Simulation summary

compound, space group, case, method, remark, d_Fe–N (2 nearest N) [Å], Fe–N bond-stretching stiffness for each of the 2 N atoms closest to Fe [eV/Å²], Fe–N distance (3rd to 4th nearest N atoms) [Å], radial force constant per pair for the 3rd to 4th shortest Fe–N distances [eV/Å²]
beta-Si3N4, P63/m, "Fe on Si's site, charge -1, 5 unpaired electrons", PBEsol, its small supercell probably lowers the symmetry, 1.88, 12.7, 1.89, 11.8